{"compound": "clean Mo(110)", "system": "reaction Ti(NMe2)4 → C8H23N4Ti* + H* (by C-H scission; Ti(NMe2)4 = tetrakis(dimethylamido)titanium), 1.12 nm² cell, gas at 10 Pa", "method": "transition-state theory on r2SCAN+rVV10", "remark": "this method missed its lab check on sticking probabilities", "log10 of the net rate per site in s⁻¹ at 150 °C, for this reaction in the absence of competing ones": 4.2, "log10 of the net rate per site in s⁻¹ at 250 °C, for this reaction in the absence of competing ones": 4.2, "log10 of the net rate per site in s⁻¹ at 350 °C, for this reaction in the absence of competing ones": 4.1, "log10 of the net rate per site in s⁻¹ at 450 °C, for this reaction in the absence of competing ones": 4.1}
{"compound": "amorphous SiO2 surface with an OH density of 4.1 nm⁻²", "system": "reaction O-[C3H9Si]* + Hf(MeCp)2Me(OMe) → O-Hf(MeCp)2(OMe)* + [C3H9Si]Me (Hf(MeCp)2Me(OMe) = methoxo(methyl)bis(methylcyclopentadienyl)hafnium) at a full inhibitor layer of (dimethylamino)trimethylsilane (bound by SiMe3(NMe2) + H* → SiC3H9* + C2H7N; 2.8 per nm²), less one molecule per cell,, 1.45 nm² cell, gas at 10 Pa", "method": "transition-state theory on optB88-vdW//r2SCAN+rVV10", "remark": "not checked against measurements; a spectator ligand has slipped on or left its metal; an unconfirmed saddle; one patch of a glass that a learned potential made; the separated products may be too high; the slab has a lower form; with estimated vibrations", "log10 of the net rate per site in s⁻¹ at 150 °C, for this reaction in the absence of competing ones": -18.5, "log10 of the net rate per site in s⁻¹ at 250 °C, for this reaction in the absence of competing ones": -15.7, "log10 of the net rate per site in s⁻¹ at 350 °C, for this reaction in the absence of competing ones": -13.8}
{"compound": "clean Co(0001)", "system": "reaction Ru(tmm)(CO)3 → C7H5O3Ru* + H* (by C-H scission; Ru(tmm)(CO)3 = tricarbonyl(trimethylenemethane)ruthenium) at a full inhibitor layer of (dimethylamino)trimethylsilane (bound by SiMe3(NMe2) → SiC5H14N* + ½ H2; 2.0 per nm²), 1.47 nm² cell, gas at 10 Pa", "method": "transition-state theory on optB88-vdW//r2SCAN+rVV10", "remark": "not checked against measurements; from a constrained structure, not a true saddle; the inhibitors move aside, over an unknown barrier; the top may be a constrained point on the way into the layer; with estimated vibrations", "log10 of the net rate per site in s⁻¹ at 150 °C, for this reaction in the absence of competing ones": -1.0, "log10 of the net rate per site in s⁻¹ at 250 °C, for this reaction in the absence of competing ones": -1.1, "log10 of the net rate per site in s⁻¹ at 350 °C, for this reaction in the absence of competing ones": -1.2}
{"compound": "amorphous Al2O3 with 7.2 OH per nm²", "system": "reaction O-H* + Hf(NMe2)4 → O-Hf(NMe2)3* + HNMe2 (Hf(NMe2)4 = tetrakis(dimethylamido)hafnium) at a full inhibitor layer of (dimethylamino)trimethylsilane (bound by SiMe3(NMe2) + H* → SiC3H9* + C2H7N; 2.7 per nm²), 1.11 nm² cell, gas at 10 Pa", "method": "transition-state theory on r2SCAN+rVV10", "remark": "not checked against measurements; one patch of a glass that a learned potential made; the slab has a lower form; with estimated vibrations", "log10 of the net rate per site in s⁻¹ at 150 °C, for this reaction in the absence of competing ones": -20.0, "log10 of the net rate per site in s⁻¹ at 250 °C, for this reaction in the absence of competing ones": -17.2, "log10 of the net rate per site in s⁻¹ at 350 °C, for this reaction in the absence of competing ones": -15.3}
{"compound": "clean (100) surface of TiN", "system": "reaction BuCCH → C6H9* + H* (by C-H scission, with the H going to the surface's N; BuCCH = 1-hexyne), 1.16 nm² cell, gas at 10 Pa", "method": "transition-state theory on rev-vdW-DF2//r2SCAN+rVV10", "remark": "this method missed its lab check on sticking probabilities; the product can fall back, so it assumes a further step that takes 1 s; with estimated vibrations", "log10 of the net rate per site in s⁻¹ at 150 °C, for this reaction in the absence of competing ones": -12.8, "log10 of the net rate per site in s⁻¹ at 250 °C, for this reaction in the absence of competing ones": -13.0, "log10 of the net rate per site in s⁻¹ at 350 °C, for this reaction in the absence of competing ones": -13.1, "log10 of the net rate per site in s⁻¹ at 450 °C, for this reaction in the absence of competing ones": -13.1}
{"compound": "amorphous TiO2 surface with an OH density of 4.1 nm⁻²", "system": "reaction O-H* + Hf(NMe2)4 → O-Hf(NMe2)3* + HNMe2 (Hf(NMe2)4 = tetrakis(dimethylamido)hafnium) at a full inhibitor layer of butylphosphonic acid (bound by BuPO3H2 + OH* → PC4H10O3* + H2O; 3.4 per nm²), less one molecule per cell,, 1.46 nm² cell, gas at 10 Pa", "method": "transition-state theory on HSE06-D3(BJ)//r2SCAN+rVV10", "remark": "not checked against measurements; an unconfirmed saddle; one patch of a glass that a learned potential made; the reference layer relaxed to a lower form; the separated products may be too high; with estimated vibrations", "log10 of the net rate per site in s⁻¹ at 150 °C, for this reaction in the absence of competing ones": -13.2, "log10 of the net rate per site in s⁻¹ at 250 °C, for this reaction in the absence of competing ones": -10.9, "log10 of the net rate per site in s⁻¹ at 350 °C, for this reaction in the absence of competing ones": -9.5}
{"compound": "clean Ru(0001)", "system": "reaction [C3H7O]* + HfCp(NMe2)3 → NMe2* + [C3H7O]Hf(C5H5)(NMe2)2 (HfCp(NMe2)3 = (cyclopentadienyl)tris(dimethylamido)hafnium) at a full inhibitor layer of isopropanol (bound by iPrOH → C3H7O* + ½ H2; 3.8 per nm²), 1.57 nm² cell, gas at 10 Pa", "method": "transition-state theory on optB88-vdW//r2SCAN+rVV10", "remark": "not checked against measurements; an unconfirmed saddle; the separated products may be too high; with estimated vibrations", "log10 of the net rate per site in s⁻¹ at 150 °C, for this reaction in the absence of competing ones": -16.5, "log10 of the net rate per site in s⁻¹ at 250 °C, for this reaction in the absence of competing ones": -14.7, "log10 of the net rate per site in s⁻¹ at 350 °C, for this reaction in the absence of competing ones": -13.4}
{"compound": "amorphous Si3N4 with surface densities of 4.3 NH2 and 4.3 NH per nm²", "system": "reaction [C2H3O2]* + Ru(C6H6)(chd) → [C2H3O2]Ru(C6H6)* + chd (Ru(C6H6)(chd) = (benzene)(1,3-cyclohexadiene)ruthenium) at a full inhibitor layer of acetic acid (bound by AcOH + NH2* → C2H3O2* + NH3; 4.3 per nm²), 1.16 nm² cell, gas at 10 Pa", "method": "transition-state theory on optB88-vdW//r2SCAN+rVV10", "remark": "not checked against measurements; from a constrained structure, not a true saddle; its edge-sharing tetrahedra may be unusually reactive; one patch of a glass that a learned potential made; the slab has a lower form; the true top may be higher; with estimated vibrations", "log10 of the net rate per site in s⁻¹ at 150 °C, for this reaction in the absence of competing ones": -28.9, "log10 of the net rate per site in s⁻¹ at 250 °C, for this reaction in the absence of competing ones": -23.5, "log10 of the net rate per site in s⁻¹ at 350 °C, for this reaction in the absence of competing ones": -19.9}
{"compound": "wurtzite CoO(0001) with 5.7 bridging OH per nm² (a model of cobalt's native oxide)", "system": "reaction MoCl5 → MoCl5* (between the inhibitors) at a full inhibitor layer of aniline (bound by aniline + OH* → C6H6N* + H2O; 3.6 per nm²), 1.40 nm² cell, gas at 10 Pa", "method": "transition-state theory on HSE06-D3(BJ)//r2SCAN+rVV10", "remark": "not checked against measurements; from a constrained structure, not a true saddle; its electronic state is in doubt; the adsorbed precursor is ionized, so this holds only at about one per cell; the product can fall back, so it assumes a further step that takes 1 s; the top may be a constrained point on the way into the layer; with estimated vibrations", "log10 of the net rate per site in s⁻¹ at 250 °C, for this reaction in the absence of competing ones": 4.1, "log10 of the net rate per site in s⁻¹ at 400 °C, for this reaction in the absence of competing ones": 4.1, "log10 of the net rate per site in s⁻¹ at 550 °C, for this reaction in the absence of competing ones": 3.1}
{"compound": "OH-terminated a-MoO3 (4.1 OH/nm²) as a model for molybdenum native oxide", "system": "reaction Ru(tmm)(CO)3 → Ru(tmm)(CO)2* + CO (Ru(tmm)(CO)3 = tricarbonyl(trimethylenemethane)ruthenium), 1.46 nm² cell, gas at 10 Pa", "method": "transition-state theory on optB88-vdW//r2SCAN+rVV10", "remark": "r2SCAN+rVV10 missed its lab check on sticking probabilities; a lower path may exist; its electronic state is in doubt; may be too low, as electrons probably enter the slab's coarsely sampled conduction band; one patch of a glass that a learned potential made; with estimated vibrations", "log10 of the net rate per site in s⁻¹ at 150 °C, for this reaction in the absence of competing ones": -11.5, "log10 of the net rate per site in s⁻¹ at 250 °C, for this reaction in the absence of competing ones": -9.3, "log10 of the net rate per site in s⁻¹ at 350 °C, for this reaction in the absence of competing ones": -7.8, "log10 of the net rate per site in s⁻¹ at 450 °C, for this reaction in the absence of competing ones": -6.7}
{"compound": "amorphous Ta2O5 surface with an OH density of 4.7 nm⁻²", "system": "reaction O-[C5H13O2Si]* + Ru(EtCp)2 → O-Ru(EtCp)* + [C5H13O2Si]EtCp (Ru(EtCp)2 = bis(ethylcyclopentadienyl)ruthenium) at a full inhibitor layer of trimethoxy(propyl)silane (bound by Si(nPr)(OMe)3 + H* → SiC5H13O2* + CH4O; 1.6 per nm²), 1.27 nm² cell, gas at 10 Pa", "method": "transition-state theory on r2SCAN+rVV10", "remark": "not checked against measurements; a higher saddle may lie on the way; from a constrained structure, not a true saddle; one patch of a glass that a learned potential made; the products lie above the transition state; the slab has a lower form; with estimated vibrations", "log10 of the net rate per site in s⁻¹ at 150 °C, for this reaction in the absence of competing ones": -46.1, "log10 of the net rate per site in s⁻¹ at 250 °C, for this reaction in the absence of competing ones": -36.5, "log10 of the net rate per site in s⁻¹ at 350 °C, for this reaction in the absence of competing ones": -30.4}
{"compound": "AlN(0001), with NH2 on three in four of the top Al atoms and NH3 on the rest, carrying the product of Mo(CO)6 → Mo(CO)5* + CO", "system": "reaction Mo(CO)5* + H2 → Mo(CO)4(H2)* + CO, 1.00 nm² cell, gas at 10 Pa", "method": "transition-state theory on r2SCAN+rVV10", "remark": "not checked against measurements; a lower path may exist; the ligand could probably leave far faster unaided; the polar slab has an unscreened field; the saddle may be that of another motion", "log10 of the net rate per site in s⁻¹ at 150 °C, for this reaction in the absence of competing ones": -9.7, "log10 of the net rate per site in s⁻¹ at 250 °C, for this reaction in the absence of competing ones": -6.5, "log10 of the net rate per site in s⁻¹ at 350 °C, for this reaction in the absence of competing ones": -4.2, "log10 of the net rate per site in s⁻¹ at 450 °C, for this reaction in the absence of competing ones": -2.6}
{"compound": "Cu(100), with half a layer of Cl in fourfold hollows (c(2×2))", "system": "reaction H2 → H* + H* (on the surface's metal atoms), 1.01 nm² cell, gas at 10 Pa", "method": "transition-state theory on r2SCAN+rVV10", "remark": "this method missed its lab check on barriers; assumes that the H is carried off; with estimated vibrations", "log10 of the net rate per site in s⁻¹ at 150 °C, for this reaction in the absence of competing ones": -15.5, "log10 of the net rate per site in s⁻¹ at 250 °C, for this reaction in the absence of competing ones": -12.1, "log10 of the net rate per site in s⁻¹ at 350 °C, for this reaction in the absence of competing ones": -9.7, "log10 of the net rate per site in s⁻¹ at 450 °C, for this reaction in the absence of competing ones": -8.0}
{"compound": "amorphous HfO2 surface with an OH density of 6.7 nm⁻²", "system": "reaction HfCl4 → HfCl3* + Cl* at a full inhibitor layer of butanethiol (bound by BuSH + OH* → C4H9S* + H2O; 3.3 per nm²), less one molecule per cell,, 1.19 nm² cell, gas at 10 Pa", "method": "transition-state theory on ωB97M-V//r2SCAN+rVV10", "remark": "not checked against measurements; one patch of a glass that a learned potential made; the product can fall back, so it assumes a further step that takes 1 s; with estimated vibrations", "log10 of the net rate per site in s⁻¹ at 150 °C, for this reaction in the absence of competing ones": -5.5, "log10 of the net rate per site in s⁻¹ at 250 °C, for this reaction in the absence of competing ones": -4.5, "log10 of the net rate per site in s⁻¹ at 350 °C, for this reaction in the absence of competing ones": -3.8}
{"compound": "clean W(110)", "system": "reaction HfCp(OMe)3 → Hf(C5H5)(OMe)2* + OMe* (HfCp(OMe)3 = (cyclopentadienyl)trimethoxohafnium) at a full inhibitor layer of acetic acid (bound by AcOH → C2H3O2* + ½ H2; 7.4 per nm²), 1.48 nm² cell, gas at 10 Pa", "method": "transition-state theory on r2SCAN+rVV10", "remark": "not checked against measurements; from a constrained structure, not a true saddle; the final products' energy is unknown; with estimated vibrations", "log10 of the net rate per site in s⁻¹ at 150 °C, for this reaction in the absence of competing ones": -85.0, "log10 of the net rate per site in s⁻¹ at 250 °C, for this reaction in the absence of competing ones": -70.0, "log10 of the net rate per site in s⁻¹ at 350 °C, for this reaction in the absence of competing ones": -59.7}
{"compound": "hydroxylated m-ZrO2(-111) slab carrying 4.5 bridging OH per nm²", "system": "reaction O-H* + MoO2Cl2 → O-MoO2Cl* + HCl at a full inhibitor layer of aniline (bound by aniline + OH* → C6H6N* + H2O; 2.3 per nm²), less one molecule per cell,, 1.33 nm² cell, gas at 10 Pa", "method": "transition-state theory on optB88-vdW//r2SCAN+rVV10", "remark": "not checked against measurements; no saddle was found; the products lie above the transition state; with estimated vibrations", "log10 of the net rate per site in s⁻¹ at 250 °C, for this reaction in the absence of competing ones": 4.2, "log10 of the net rate per site in s⁻¹ at 400 °C, for this reaction in the absence of competing ones": 4.2, "log10 of the net rate per site in s⁻¹ at 550 °C, for this reaction in the absence of competing ones": 4.1}
{"compound": "ZnO(0001) (wurtzite, hydroxylated, bridging OH 5.6/nm²)", "system": "reaction OH* + BuSH → SBu* + H2O (BuSH = butanethiol), 1.08 nm² cell, gas at 10 Pa", "method": "transition-state theory on r2SCAN+rVV10", "remark": "this method missed its lab check on sticking probabilities; an upper limit; includes a rearrangement of the surface; no saddle was found; the polar slab has an unscreened field; with estimated vibrations", "log10 of the net rate per site in s⁻¹ at 150 °C, for this reaction in the absence of competing ones": 4.4, "log10 of the net rate per site in s⁻¹ at 250 °C, for this reaction in the absence of competing ones": 4.4, "log10 of the net rate per site in s⁻¹ at 350 °C, for this reaction in the absence of competing ones": 4.3, "log10 of the net rate per site in s⁻¹ at 450 °C, for this reaction in the absence of competing ones": 4.3}